Q: What does vdW-DF3-opt2 give for C40 tantalum disilicide?
A: The density of states within about 0.4 eV of the Fermi energy is 0.303 states/eV per atom.

Q: What does r2SCAN meta-GGA give for neutral Al_i in ordered Ag3In0.25Al0.75 [P4/mmm] (32-atom host supercell)?
A: The density of states within about 0.4 eV of the Fermi energy is 0.281 states/eV per atom.

Q: What does r2SCAN meta-GGA give for a neutral C-on-N antisite (site 2 of 3) in Ti4V2C3N3 [P3m1] (48-atom cell) (remark: doubtful: the cells may differ in a second way, such as a distortion that only some of them made, so their differences needn't come from the stated change)?
A: The density of states within about 0.4 eV of the Fermi energy is 0.413 states/eV per atom.

Q: What does HSE06 hybrid DFT give for neutral V_Mo in ordered ZrW0.5Mo0.5C2 [P2/m] (32-atom host supercell)?
A: The density of states within about 0.4 eV of the Fermi energy is 0.241 states/eV per atom.

Q: What does rev-vdW-DF2 give for Ba2TiTaO6 [Fm-3m] (remark: doubtful)?
A: The density of states within about 0.4 eV of the Fermi energy is 0.229 states/eV per atom.

Q: What does r²SCAN+SOC give for Ga_Ge in ordered W0.5Mo0.5Ge0.5Si1.5 [Cmcm] (25% Ga doping)?
A: The density of states within about 0.4 eV of the Fermi energy is 0.202 states/eV per atom.

Q: What does HSEsol give for Ca4CuGa [I422]?
A: The density of states within about 0.4 eV of the Fermi energy is 0.695 states/eV per atom.

Task: estimate the HSE06 hybrid DFT result for N substituting for O in AuBiOS [Cmme] (25% N).
Answer: density of states within about 0.4 eV of the Fermi energy 0.135 states/eV per atom

Task: estimate the DFT (PBEsol) result for neutral C_Si in Ta2CSi [P63/mmc] (32-atom host supercell).
Answer: density of states within about 0.4 eV of the Fermi energy 0.365 states/eV per atom

Task: estimate the r2SCAN meta-GGA result for Nb4Pd7Pt5 [Cm].
Answer: density of states within about 0.4 eV of the Fermi energy 0.509 states/eV per atom and E_mix (ref. NbPt3 and NbPd3, both Pmmn) -36.24 meV/atom

Task: estimate the HSE06 hybrid DFT result for a neutral Bi-on-In antisite in InBi [Cmce] (32-atom cell).
Answer: density of states within about 0.4 eV of the Fermi energy 0.488 states/eV per atom

Q: What does sX-LDA give for PtSTe [P21/m]?
A: The density of states within about 0.4 eV of the Fermi energy is 0.287 states/eV per atom.

Q: What does OFR2 give for Pt substituting for Pd (site 4 of 4) in Nb2Pd9In [P4/mmm] (1 in 18)?
A: The density of states within about 0.4 eV of the Fermi energy is 0.771 states/eV per atom.

Task: estimate the BEEF-vdW result for neutral V_Hf (6-fold site) in Hf3C2Si [P63/mmc] (36-atom host supercell).
Answer: density of states within about 0.4 eV of the Fermi energy 0.254 states/eV per atom

Q: What does DFT (PBEsol) give for Ta6W5Ru [Immm]?
A: The density of states within about 0.4 eV of the Fermi energy is 0.548 states/eV per atom, the arithmetic mean of the Voigt and Reuss shear moduli is 110.9 GPa, the isotropic Young's modulus in the Voigt–Reuss–Hill (VRH) scheme is 292.3 GPa, the Poisson's ratio (Voigt–Reuss–Hill average) is 0.318, the vL (polycrystal) is 4.824 km/s and the transverse sound velocity vt of the polycrystalline aggregate is 2.493 km/s.

Q: What does DFT-LDA give for neutral V_O (site 1 of 3) in CaRuBi2O8 [P2/m] (24-atom host supercell)?
A: The density of states within about 0.4 eV of the Fermi energy is 0.452 states/eV per atom.

Q: What does DFT (PBEsol) give for a neutral H interstitial in Ca3La2 [R-3m] (35-atom cell)?
A: The density of states within about 0.4 eV of the Fermi energy is 1.344 states/eV per atom.

Task: estimate the HSEsol result for L12 zirconium trialuminide.
Answer: density of states within about 0.4 eV of the Fermi energy 0.368 states/eV per atom

Q: What does DFT (PBEsol) give for C_B in CaYB2O6 [R-3] (1-in-8 replacement)?
A: The density of states within about 0.4 eV of the Fermi energy is 0.470 states/eV per atom.

Task: estimate the r2SCAN meta-GGA result for neutral B_i in Sc4Sb3Te [Cmmm] (32-atom host supercell).
Answer: density of states within about 0.4 eV of the Fermi energy 0.376 states/eV per atom

Task: estimate the vdW-DF2 result for Ti_Ta (site 2 of 7) in ordered Ta0.9375Nb0.0625 [Cmmm] (1-in-45 replacement).
Answer: density of states within about 0.4 eV of the Fermi energy 1.382 states/eV per atom

Q: What does TM give for Pd_Al (next to 8 Al and 4 Ti) in r-TiAl2 (6.25% Pd doping)?
A: The density of states within about 0.4 eV of the Fermi energy is 0.476 states/eV per atom.

Task: estimate the rev-vdW-DF2 result for Te_Se (next to 1 Pd and 3 Rh) in Rh5PdSe8 [F222] (1-in-16 replacement).
Answer: density of states within about 0.4 eV of the Fermi energy 0.543 states/eV per atom

Task: estimate the DFT (PBEsol) result for I_Se (site 1 of 2) in Y4AsSe3 [Cmmm] (1-in-12 replacement).
Answer: density of states within about 0.4 eV of the Fermi energy 0.425 states/eV per atom